We ran RPA@r²SCAN on cubic Nb2Ti6CN (Fm-3m) and found that its energy of mixing from Ti3NbN and Ti3NbC in the Pm-3m structure is -4.73 meV/atom.